First-principles data

formula	symmetry	case	theory	remark	result
Al1 Pt1	P213	free-standing 1.72 nm thick (110) film, 30-atomic-layer slab with two Al-terminated surfaces, each cleaved 0.65 Å above the underlying mixed Al–Pt layer	PBEsol + non-self-consistent spin-orbit coupling on rescaled r2SCAN geometries	-	g(E_F), electronic density of states per atom at the Fermi level 0.314 states/(eV atom)
TaSi2	P6222	free-standing 0.48 nm diameter [2-1-10] nanowire, 6 atoms per repeat, as Ta2Si4	RPBE on rescaled r2SCAN geometries	partly reconstructed from the ideal cut	broadened density of states at the Fermi level (E_F in the band gap) 0.229 states/(eV atom)
ruthenium metal	P63/mmc	free-standing 0.64 nm thick (0001) film, slab of 3 atomic layers, ordered Cl adlayer (7.9 atoms/nm²) on the top surface	r²SCAN	-	density of states at the Fermi energy per conductor atom 0.767 states/(eV atom)
ruthenium aluminide	Pm-3m	randomly placed Ru atoms on Al sites, concentration 12% on the aluminum sublattice, 6.1 per 100 sites overall	LDA on PBEsol geometries	run without spin, though such a defect may be magnetic	g(E_F), electronic density of states per atom at the Fermi level 0.91 states/(eV atom)
cobalt	P63/mmc	free-standing 0.93 nm diameter [10-10] nanowire, 28 atoms in one repeat length	GGA-PBEsol	-	g(E_F), electronic density of states per atom at the Fermi level 1.07 states/(eV atom)
molybdenum phosphide	P-6m2	free-standing 1.12 nm thick (10-10) film, asymmetric slab of 8 atomic layers, ordered Cl adlayer (9.7 atoms/nm²) on the P-terminated top surface	PBEsol + non-self-consistent spin-orbit coupling on rescaled r2SCAN geometries	-	density of states at the Fermi energy per conductor atom 0.540 states/(eV atom)
molybdenum disilicide	I4/mmm	free-standing 1.13 nm thick (110) film, slab of 5 atomic layers, ordered O adlayer (5.6 atoms/nm²) on the top surface	RPBE on rescaled r2SCAN geometries	-	density of states at the Fermi energy per conductor atom 0.289 states/(eV atom)
scandium trialuminide	Pm-3m	free-standing 1.89 nm thick (111) film, slab of 8 atomic layers, ordered F adlayer (3.5 atoms/nm²) on the top surface	PBEsol on rescaled r2SCAN geometries	-	density of states at the Fermi energy per conductor atom 0.357 states/(eV atom)
niobium metal	Im-3m	free-standing 1.06 nm diameter [100] nanowire, 16 atoms in one repeat length	PBEsol on rescaled r2SCAN geometries	run without spin, though it may be magnetic	g(E_F), electronic density of states per atom at the Fermi level 1.39 states/(eV atom)
tungsten carbide	P-6m2	randomly placed H atoms on C sites, concentration 6% on the carbon sublattice, 2.9 per 100 sites overall	GGA-PBEsol	-	g(E_F), electronic density of states per atom at the Fermi level 0.25 states/(eV atom)
Mo	Im-3m	free-standing 1.27 nm diameter [110] nanowire, 36 atoms per repeat	RPBE on rescaled r2SCAN geometries	-	g(E_F), electronic density of states per atom at the Fermi level 1.06 states/(eV atom)
structurally amorphous Ir20Si80	-	melt-quench model	r2SCAN on PBEsol geometries	not fully relaxed; a learned potential made the glass	electronic DOS N(ε_F) per atom 0.23 states/(eV atom)